## B2NP in #25, at 0.5 GPa
rev-vdW-DF2 results
longest B–X distance (X = first-shell neighbor): 1.555 angstrom
volume change: -1.754 %

## CrNbC2 in #123
PET-OMat-S (machine-learned potential) results
second-order elastic constant C44: 95.48 GPa

## Cd4Zn2S5Te in #156
Stillinger-Weber (force field) results
Hill-averaged shear modulus GH: 38.47 GPa
E_VRH: 98.17 GPa
second-order elastic constant C11: 134.8 GPa
second-order elastic constant C12: 48.74 GPa
second-order elastic constant C13: 41.72 GPa
second-order elastic constant C33: 124.9 GPa

## CoFe in #65
DFT (r2SCAN) results
remark: doubtful: it includes the strain energy of another functional's geometry
E − E(CsCl-type): 94.53 meV/atom

## WSTe in #187, at 6 GPa
DFT (LDA) results
volume: 18.8 Å³/atom

## CdAl7 in P4/mmm
PET-OMat-S (machine-learned potential) results
minimum optical phonon frequency ω_min at the Γ point (imaginary modes negative): 89.84 cm-1

## ZrO2 in #60, +2.25% shear strain between [100] and [001]
DFT-PBEsol results
harmonic average of the effective mass of holes over crystal directions: 2.748 m₀
total energy per atom referenced to zero strain: 2.183 meV/atom
shearing stress: 2.469 GPa

## CrNb3C2N2 in P-6m2
DFT (LDA) results
remark: not the ground state
calculated energy band gap: 0.00 eV

## MgCdTe2 in P-4m2
DFT-PBE results
remark: without LO-TO splitting
highest phonon wavenumber at q = 0 (without LO–TO splitting): 247 cm-1

## Bi3SbTe6, two-dimensional crystal, -2.4% biaxial strain in its plane
DFT-PBEsol results
total energy per atom referenced to zero strain: 9.190 meV/atom
average in-plane stress σ2D (+ tensile, − compressive): -1.907 N/m

## PbSi4C5 in #160
GFN1-xTB (tight binding) results
remark: without LO-TO splitting
highest phonon wavenumber at q = 0 (without LO–TO splitting): 876 cm-1

## 4H-SiC in #186, +2% uniaxial strain along [0001]
GFN1-xTB (tight binding) results
harmonic average of the effective mass of holes over crystal directions: 1.006 m₀
total energy per atom referenced to zero strain: 5.844 meV/atom
stress along the uniaxial loading direction (positive for tension): 8.270 GPa
measured: unstrained SiC (4H, P63mc): hole mass = 1 m_e (300 K)

## PbMg2SeTe2 in #44
HSE06@PBE results
calculated energy band gap: 1.82 eV

## cubic SbK3 in Fm-3m
HSE06@PBE results
calculated energy band gap: 1.35 eV
measured: band gap = 1.4 eV (cubic, p-type)

## AuAg3 in #187
LAK results
remark: doubtful: it includes the strain energy of another functional's geometry
ΔEf: 0.07 eV/atom

## MgZnHfSnO6 in #146, +2.4% uniaxial strain along [0001], other dimensions held
HSE06@PBE results
calculated energy band gap: 4.84 eV

## MgCdZnO3 in P3m1, +1.5% uniaxial strain along [0001]
PBE+D3 results
volume: 13.6 Å³/atom

## ScTaO4 in Cmc21
DFT-PBE results
ΔEf: -3.08 eV/atom

## Ni4Al3In in #229
PET-OMat-S (machine-learned potential) results
remark: without LO-TO splitting
highest phonon wavenumber at q = 0 (without LO–TO splitting): 307 cm-1

## Ga2SeS in P3m1
PBE+D3(BJ) results
volume: 23.1 Å³/atom

## Y2Zr2O5Se2 in #139, at 4 GPa
mBJ results
effective mass of electrons: 0.76 m₀

## Cs2NaBiBr6 in Fm-3m
SCAN results
harmonic average of the effective mass of holes over crystal directions: 1.924 m₀

## MgHgS2 in #160, -3% biaxial strain in the (0001) plane
DFT-PBEsol results
minimum optical phonon frequency ω_min at the Γ point (imaginary modes negative): 38.69 cm-1

## Cu2PbGeS4 in #82, -2.4% biaxial strain in the (001) plane
DFT (r2SCAN) results
minimum optical phonon frequency ω_min at the Γ point (imaginary modes negative): 35.28 cm-1